DFT results

Compound  Symmetry  Theory  Electron effective mass m_n* (density of states) [mₑ]  Effective density of states for electrons at T = 300 K [cm^-3]  Energy separation between the two lowest conduction bands [eV]  Hole effective mass m_h* [mₑ]  Density-of-states mass m_d* for holes [mₑ]  Effective DOS N_v (T = 300 K) [cm^-3]
rhombohedral RbNaLiAs  R3m, No. 160  r2SCAN+rVV10  0.13  1.2e+18  3.89  1.1  3.1  1.4e+20